First-principles data

Ru(tmm)(CO)3* → Ru(CO)3* + tmm* on Ru(10-15) carrying 11.8 H per 100 Å², 1.69 nm² cell, tmm: trimethylenemethane / harmonic transition-state theory on rev-vdW-DF2 (remark: this method missed its lab check on clean surfaces' barriers; may be too fast, as any rise to the separated fragments isn't counted) / log10(sr) at 300 °C, with sr the reactive sticking coefficient without blocking by the layer: 0.0
gas-phase ion-pair formation e⁻ + TeMe(NEt2) → Te(NEt2)⁺ + CH3⁻ + e⁻ / CCSD(T)//ωB97X-D3(BJ) (remark: not checked against measurements; a ground state's spin is unsure) / 0 K thermochemical limit for the reaction: 9.19 eV
wurtzite AlN (P63mc), C on N's site next to O on N's site, charge -1, spin 1/2, about Cs symmetry, nucleus: N with 4 Al at 1.86 to 1.91 Å, 1.9 Å from the atom with the most spin, mean of 2 alike / HSE (remark: this charge is never the stable one) / PAW-sphere p spin population of the atom: 0.021 electrons
SiO2(101) (α-cristobalite, 4.9 single silanols/nm²), reaction O-Zr(NEtMe)3* → O-Zr(NEtMe)(NMeCHMe)* + HNEtMe (hydrogen transfer between ligands; following O-H* + Zr(NEtMe)4 → O-Zr(NEtMe)3* + HNEtMe; the grafted Zr is bonded to one O and one OH of the surface), lateral cell size 1.63 nm² / transition-state theory on HSE06-D3(BJ)//r2SCAN+rVV10 (remark: not checked against measurements; the products lie above the transition state) / common logarithm of the barrier-crossing rate coefficient in s⁻¹ at 100 °C: -3.5 / common logarithm of the barrier-crossing rate coefficient in s⁻¹ at 200 °C: 0.0 / common logarithm of the barrier-crossing rate coefficient in s⁻¹ at 300 °C: 2.3 / common logarithm of the barrier-crossing rate coefficient in s⁻¹ at 400 °C: 3.9
RhSi (Pnma), vacancy-mediated potassium diffusion, substitutional on the Si site, paired with a Si vacancy, b < a < c setting / RPBE on r2SCAN geometries (remark: not checked against measurements; the host rearranges differently round the pair and the lone vacancy) / vacancy–solute binding energy, positive for attraction: 1.52 eV
beta-Si3N4 (P63/m), Al on Si's site next to Ti on Si's site, charge -1, atom: Al with 4 N at 1.82 to 1.83 Å, part of the defect / HSE06 ΔSCF on r2SCAN geometries (remark: such values missed their lab check, which had only other elements) / ΔEB(Al 2p) relative to Al_Si (q = -1): 0.03 eV
reaction SiHCl3* → SiCl3* + H* on Ru/Si-terminated CsCl-type RuSi(110) with 3.1 PF3 per nm² preadsorbed, lateral cell area: 0.97 nm² / optB88-vdW//rev-vdW-DF2 (remark: the same calculation in rev-vdW-DF2 missed its lab check on clean surfaces' barriers) / forward barrier Ea,fwd, referenced to the adsorbed reactant: 0.42 eV / apparent activation barrier, referenced to the gas-phase reactant: -0.20 eV
gaseous LaCl2(SMe), name: dichloro(methanethiolato)lanthanum / binary-encounter-Bethe (BEB) theory on G0W0 levels//ωB97X-D3(BJ) (remark: not checked against measurements) / total electron ionization cross section at 10 eV: 0.212 Å² / total electron ionization cross section at 12 eV: 1.32 Å² / total electron ionization cross section at 15 eV: 4.56 Å² / total electron ionization cross section at 20 eV: 9.31 Å² / total electron ionization cross section at 30 eV: 15.2 Å² / total electron ionization cross section at 50 eV: 19.5 Å²